Simulation summary

DD-PBE0 on HSE06 geometries predicts that the complex formed by a Sn-for-Ga substitution and a H interstitial in α-GaN (charge +1, spin 1/2, about Cs symmetry, nucleus: Ga with 4 N at 1.93 to 1.96 Å, 3.23 Å from the atom with the most spin, mean of 2 alike) (remark: this charge is never the stable one) has a quadrupole coupling eQVzz/h of ⁶⁹Ga of -7.55 MHz and a net spin on the atom (in its Voronoi cell) of 0.001 electrons. PBEsol on HSE06 geometries gives Li on Ga's site next to S on O's site in beta-Ga2O3 (C2/m) (charge +1, spin 1/2, on the Ga site with 4 O at a mean 1.84 Å and the O site with 3 Ga at a mean 1.91 Å, about C1 symmetry, nucleus: Ga with 5 O at 1.93 to 2.07 Å and 1 S at 2.38 Å, 2.38 Å from the atom with the most spin) (remark: this charge is never the stable one; the sign means little, as η is near 1) a quadrupole coupling eQVzz/h of ⁶⁹Ga of 9.02 MHz.